When Ir incorporated on the Al sublattice (4-fold site) in rhombohedral aluminium carbide (1-in-36 replacement) is calculated with r2SCAN, the energy of substitution is 4.17 eV.
When the (001) surface plane of tetragonal YAgSe2 [P-42_1m] (4.3 Å thick film) is calculated with HSE06, the average nearest-neighbour interatomic distance is 2.750 Å, the geometric slab thickness excluding atomic radii is 2.699 Å and the minimum nearest-neighbour distance is 2.750 Å.
We ran rev-vdW-DF2 on orthorhombic RuNi3InSi7 [Amm2] (intermediate defect pair) and found that its average DOS within approximately ±0.4 eV of the Fermi level is 0.289 states/eV per atom.
When Ba4SnGeP4 [P21] is calculated with r2SCAN, the calculated density is 4.624 g cm⁻³, the average nearest-neighbour interatomic distance is 2.715 Å, the cell length a is 7.627 Å, the cell parameter along the b axis is 9.694 Å, the unit cell dimension c is 8.709 Å and the conventional unit-cell parameter β is 105.4 degrees.